First-principles data

Formula	Space group	Case	Functional	Solution energy of Cu [eV]	Cu dissolution enthalpy under solute-saturated conditions [eV]	V(cell with one Cu solute) − V(pristine cell) [Å^3]	Heat of solution at saturation minus that from the element [eV]
Nb3WCrSiB2	No. 42	isolated Cu impurity	DFT (LDA)	1.03	1.12	-0.3	0.09